First-principles data

Task: estimate the transition-state theory on HSE06-D3(BJ)//r2SCAN+rVV10 with a ωB97M-V cluster correction result for the etch step (*O)2Si(OH)2 + HCOOH(g) → (*O)Si(OCHO)(OH)2 + *OH (HCOOH breaking the Si-O back bond) on geminal-silanol-terminated α-quartz SiO2(0001) (9.7 OH nm⁻²) (1.44 nm² cell) (remark: r2SCAN+rVV10 missed its lab check on barriers).
Answer: log₁₀ of the barrier-crossing rate (s⁻¹ per free site) from the gas phase at 25 °C and 1 Torr -28.8, log₁₀ of the barrier-crossing rate (s⁻¹ per free site) from the gas phase at 250 °C and 1 Torr -16.4, log₁₀ of the barrier-crossing rate (s⁻¹ per free site) from the gas phase at 600 °C and 1 Torr -9.7, log10 of the rate constant in s⁻¹ for reaction from the adsorbed state at 25 °C -26.1, log10 of the rate constant in s⁻¹ for reaction from the adsorbed state at 250 °C -10.0 and log10 of the rate constant in s⁻¹ for reaction from the adsorbed state at 600 °C -1.5

Q: What does r2SCAN-D4//ωB97X-D3(BJ) give for gaseous SbBr3 (name: antimony tribromide) (remark: not checked against measurements)?
A: The VIE is 9.69 eV, the adiabatic ionization potential is 9.55 eV, the electron affinity (vertical) is 0.71 eV, the EA (adiabatic) is 2.09 eV and the vertical photodetachment energy of the anion is 3.49 eV.

Q: What does harmonic transition-state theory on RPBE//rev-vdW-DF2 give for the reaction HI* + O* → OH* + I* on Ni/Si-terminated NiSi(010) (axes b < a < c) (remark: a lower minimum lies just before the saddle)?
A: The common logarithm of the rate constant of the forward reaction in s⁻¹ per site, at 200 °C and unit coverages is 11.4, the common logarithm of the rate constant of the forward reaction in s⁻¹ per site, at 300 °C and unit coverages is 11.5 and the common logarithm of the rate constant of the forward reaction in s⁻¹ per site, at 400 °C and unit coverages is 11.7.

Task: estimate the LDA result for Y-doped ferroelectric ZrO2 (Pca21, 6.25% cation substitution, 1.56% of O sites vacant for charge compensation) with dopants filling adjacent (001) cation planes one after another (stress-free, Zr30Y2O63 cell) (remark: not checked against measurements).
Answer: B_VRH 228 GPa and Hill-averaged shear modulus 97 GPa